Computed values

With DFT-PBEsol, we obtain for TaTi2C3(10-10) surface (P-3m1, no. 164) (10.7 Å film) a density of states within about 0.2 eV of the Fermi energy of 0.322 states/eV per atom.
Calculations on Zr4AuIn3(110) surface (P4/mmm, no. 123) (6.6 Å film) with DFT-PBEsol (remark: doubtful) yield a density of states within about 0.2 eV of the Fermi energy of 1.010 states/eV per atom.
With DFT-PBEsol, we obtain for a film with its surfaces parallel to the (001) planes of Zr3Se4 (about 12 Å thick) a density of states within about 0.2 eV of the Fermi energy of 0.400 states/eV per atom.
Calculations on a film with its surfaces parallel to the (010) planes of TiNiCu2 (about 8 Å thick (on the ordered crystal's own axes)) with DFT-PBEsol yield a density of states within about 0.2 eV of the Fermi energy of 0.768 states/eV per atom.
With DFT-PBEsol, we obtain for Hf2ZrTiN4(010) surface (C2/m, no. 12) (4.7 Å film) a density of states within about 0.2 eV of the Fermi energy of 0.616 states/eV per atom.
With optPBE-vdW, we obtain for a film with its surfaces parallel to the (10-10) planes of Zr3Ir2PdAl3 (about 12 Å thick (on the ordered crystal's own axes), with Ti for the outermost Zr) a density of states within about 0.2 eV of the Fermi energy of 0.678 states/eV per atom.
With DFT (r2SCAN), we obtain for TaPt (Pmma) a density of states within about 0.2 eV of the Fermi energy of 0.754 states/eV per atom and a Fermi velocity averaged over the Fermi surface of 4.186 10⁵ m/s.
With HISS, we obtain for the (101) surface of Zr3RuFe2 (P4/mmm) (6.0 Å film) a density of states within about 0.2 eV of the Fermi energy of 0.360 states/eV per atom, a spin polarisation in the vicinity of the Fermi level of -16.80 % and a maximum local spin moment of 2.804 μ_B.
With HSE03, we obtain for a (001) film of ZnInGa (about 12 Å thick (on the ordered crystal's own axes), with Al for the outermost Ga) (remark: doubtful) a density of states within about 0.2 eV of the Fermi energy of 0.322 states/eV per atom.
With DFT (r2SCAN), we obtain for iridium monosilicide(010) surface (P21/c, no. 14) (6.8 Å film) a density of states within about 0.2 eV of the Fermi energy of 0.292 states/eV per atom.
Calculations on Zr2VC(11-20) surface (P63/mmc, no. 194) (6.4 Å film) with DFT-PBEsol yield a density of states within about 0.2 eV of the Fermi energy of 0.750 states/eV per atom and a maximum local spin moment of 0.000 μ_B.
With hybrid DFT (HSE06), we obtain for YAu2(001) surface (I4/mmm, no. 139) (4.5 Å film) a density of states within about 0.2 eV of the Fermi energy of 0.556 states/eV per atom.
With DFT-PBEsol, we obtain for RhPdAs(10-10) surface (P-62m, no. 189) (22.3 Å film) a density of states within about 0.2 eV of the Fermi energy of 0.338 states/eV per atom.
With DFT-PBEsol, we obtain for the (101) surface of MoPt5Cu4 (P4/mmm) (5.4 Å film) a density of states within about 0.2 eV of the Fermi energy of 0.919 states/eV per atom.
With DFT (r2SCAN), we obtain for Ca6AuAg (I4/mmm, no. 139) a density of states within about 0.2 eV of the Fermi energy of 0.891 states/eV per atom.
With BEEF-vdW, we obtain for a film with its surfaces parallel to the (110) planes of NbNi2Sn (about 11 Å thick, with Pb for the outermost Sn) a density of states within about 0.2 eV of the Fermi energy of 0.546 states/eV per atom.
Calculations on a film with its surfaces parallel to the (100) planes of BaPdSn3 (about 10 Å thick, with Pt for the outermost Pd) with hybrid DFT (HSE06) (remark: doubtful) yield a density of states within about 0.2 eV of the Fermi energy of 0.358 states/eV per atom.
Calculations on Au2In6Sn(10-10) surface (P-3m1, no. 164) (4.0 Å film) with DFT-PBEsol (remark: doubtful) yield a density of states within about 0.2 eV of the Fermi energy of 0.551 states/eV per atom.
With hybrid DFT (HSE06), we obtain for a film with its surfaces parallel to the (101) planes of NbIr (about 9 Å thick) a density of states within about 0.2 eV of the Fermi energy of 0.648 states/eV per atom.
With DFT (r2SCAN), we obtain for HfIr5Al4 (P4/mmm, no. 123) a density of states within about 0.2 eV of the Fermi energy of 0.174 states/eV per atom.
With r2SCAN+SOC, we obtain for Zr3Pt3ZnAl2(010) surface (Amm2, no. 38) (12.2 Å film) a density of states within about 0.2 eV of the Fermi energy of 0.592 states/eV per atom.
With DFT (r2SCAN), we obtain for AlCu(010) surface (P21/m, no. 11) (11.9 Å film) a density of states within about 0.2 eV of the Fermi energy of 0.289 states/eV per atom.
With DFT (LDA), we obtain for the (100) surface of SrCo2Ga2 (I4/mmm) (4.1 Å film) a density of states within about 0.2 eV of the Fermi energy of 1.110 states/eV per atom and a maximum local spin moment of 1.052 μ_B.
Calculations on La2Ni2Ga(110) surface (Cmmm, no. 65) (11.3 Å film) with hybrid DFT (HSE06) yield a density of states within about 0.2 eV of the Fermi energy of 0.504 states/eV per atom.
With rev-vdW-DF2, we obtain for La2IrRhB2N2 (P-4m2) a density of states within about 0.2 eV of the Fermi energy of 0.217 states/eV per atom.
Calculations on Np2Pt2In(100) surface (P4/mbm, no. 127) (7.6 Å film) with r2SCAN+SOC yield a density of states within about 0.2 eV of the Fermi energy of 0.827 states/eV per atom, a maximum local spin moment of 3.918 μ_B and a max. abs. orbital moment on a single atom of 1.422 μ_B.
With DFT-PBEsol, we obtain for LaPtGe3 (P2/m, no. 10) (remark: doubtful) a density of states within about 0.2 eV of the Fermi energy of 0.332 states/eV per atom.
Calculations on a film with its surfaces parallel to the (100) planes of Ta4Cr (about 7 Å thick ({210} on the underlying cubic axes), with V for the outermost Ta) with hybrid DFT (HSE06) yield a density of states within about 0.2 eV of the Fermi energy of 0.693 states/eV per atom and a spin polarisation in the vicinity of the Fermi level of -23.08 %.
Calculations on the (110) surface of Ca5Ga (P4/mmm) (5.3 Å film) with DFT-PBEsol yield a density of states within about 0.2 eV of the Fermi energy of 1.075 states/eV per atom.
With hybrid DFT (HSE06), we obtain for ScIrSn(10-10) surface (P-62m, no. 189) (6.5 Å film) a density of states within about 0.2 eV of the Fermi energy of 0.470 states/eV per atom.
Calculations on ZrTiN (C2/m) with DFT-PBEsol yield a density of states within about 0.2 eV of the Fermi energy of 0.759 states/eV per atom.
With vdW-DF3-opt2, we obtain for the (110) surface of W2Mo13 (P-1) (8.4 Å film) (remark: doubtful: a label or description may not fit the structure that was computed) a density of states within about 0.2 eV of the Fermi energy of 0.877 states/eV per atom.